Crystal & Space group & System & Functional & Density of states N(E) averaged over approximately E$_{F}$ ± 0.2 eV [states/eV per atom] \\
\hline
WAgP$_{2}$Se$_{6}$ & C2, #5 & - & LDA & 0.530 \\
In2ScAlO6 & P4/mmm & on the lattice of La2ScAlO6 & revTPSS & 0.346 \\